Simulation summary

When the V_{Zr}^× defect in PtZrHfTe6 (P3m1) (36-atom supercell, referenced to the pure elements) is calculated with DFT-r2SCAN (remark: doubtful: it includes the strain energy of another functional's geometry), the formation energy is 4.75 eV.
We ran DFT-PBEsol on Sn8Pd7 (P2/m) and found that its density of states within about 0.4 eV of the Fermi level is 0.372 states/eV per atom.
When Mo2V(010) surface (Cmcm) (19.5-Å-thick slab) is calculated with vdW-DF2, the surface energy is 2.45 J/m2.
When the S_{Br}^× defect in Bi2ScS4Br (C2/m) (48 atoms per supercell) is calculated with DFT-r2SCAN, the net spin moment of the cell is 1 μB.
When Al2AgAu2Ca(11-20) surface (P-3m1) (8.9-Å-thick slab) is calculated with DFT-r2SCAN, the work function is 4.17 eV.
When the Au_{V} defect in VNbO5 (Pnma) (on 1 of 4 sublattice sites) is calculated with DFT-r2SCAN, the mean distance from the doped site to its 4 nearest neighbours is 1.918 Å and the change in volume per atom is -2.439 %.
We ran DFT-PBEsol on the V_{La}^× defect (next to 4 Sb and 2 Se) in La2SbSe (P4/mmm) (32-atom supercell, referenced to the pure elements) and found that its formation energy is 3.46 eV.
We ran DFT-PBEsol on Sn2La4O (P21/m) and found that its density of states within about 0.4 eV of the Fermi level is 0.821 states/eV per atom.
We ran vdW-DF3-opt1 on the Pd_{In}^× defect in InPd3Ba2 (R-3m) (24-atom supercell, referenced to the pure elements) and found that its formation energy is -0.56 eV.
We ran DFT-r2SCAN on the P_{O} defect in Lu2BaO4 (I41/amd) (on 1 of 16 sublattice sites) and found that its substitution energy is 6.05 eV.
We ran DFT-r2SCAN on PtRu2Sc3 (P-3m1) and found that its density of states within about 0.4 eV of the Fermi level is 0.388 states/eV per atom.
We ran PET-OMat-S (machine-learned potential) on Cu2LaF6(110) surface (C2/m) (3.7-Å-thick slab) and found that its surface energy is 0.27 J/m2.
Experiment gives undoped ZnCu2SiS4 (orthorhombic, wurtzite-derived, Pmn21) a band gap of 3.25 eV. We ran DFT-HSE06 on the Hg_{Cu} defect in orthorhombic ZnCu2SiS4 (on 1 of 8 sublattice sites) and found that its calculated widest gap near the Fermi level is 1.585 eV and its calculated gap between filled and empty levels is 0.000 eV.
We ran DFT (LDA) on a (010) film of CaMg2Cu2 (about 9 Å thick (on the ordered crystal's own axes), with Hg for the outermost Mg) and found that its density of states within about 0.2 eV of the Fermi level is 0.494 states/eV per atom.
When the V_{Al}^× defect (4-fold site) in Al3MgBa2Ge4 (P-4m2) (30 atoms per supercell) is calculated with DFT-r2SCAN, the density of states within about 0.4 eV of the Fermi level is 0.172 states/eV per atom.
We ran DFT-HSE06 on L21 GaNi2Ta(110) surface (6.3-Å-thick slab) (remark: doubtful: it includes the strain energy of another functional's geometry) and found that its surface energy is 2.21 J/m2.